DFT results

* the gas-phase dissociation Y(EtCp)2 → Y(EtCp) + EtCp: PBE0-D3(BJ)//ωB97X-D3(BJ) (remark: not checked against measurements; a ground state's spin is unsure) bond dissociation energy (BDE) at 0 K 4.21 eV
* unimolecular decomposition of GeFBr₂(g) to GeFBr(g) and Br(g): B2GP-PLYP-D3(BJ)//ωB97X-D3(BJ) (remark: not checked against measurements) bond dissociation energy (BDE) at 0 K 1.33 eV
* unimolecular decomposition of AuCl(CO)(g) to Au(CO)(g) and Cl(g): PBE0-D3(BJ)//ωB97X-D3(BJ) (remark: not checked against measurements) bond dissociation energy (BDE) at 0 K 4.61 eV
* gas-phase dissociation InH2(SiMe3) → InH(SiMe3) + H: ωB97M-V//ωB97X-D3(BJ) (remark: not checked against measurements) bond dissociation energy (BDE) at 0 K 2.99 eV
* gas-phase dissociation HfCpMe3 → HfMe3 + Cp: PBE0-D3(BJ)//ωB97X-D3(BJ) (remark: not checked against measurements) bond dissociation energy (BDE) at 0 K 4.57 eV
* gas-phase dissociation BH3(NHMe2) → BH2(NHMe2) + H: r2SCAN-D4//ωB97X-D3(BJ) (remark: not checked against measurements) bond dissociation energy (BDE) at 0 K 4.10 eV
* gas-phase dissociation ScCl3(SMe2) → ScCl3 + Me2S: r2SCAN-D4//ωB97X-D3(BJ) (remark: not checked against measurements) bond dissociation energy (BDE) at 0 K 1.36 eV
* gas-phase dissociation HfF4(py) → HfF4 + pyridine, py: pyridine: B2GP-PLYP-D3(BJ)//ωB97X-D3(BJ) (remark: not checked against measurements) bond dissociation energy (BDE) at 0 K 1.21 eV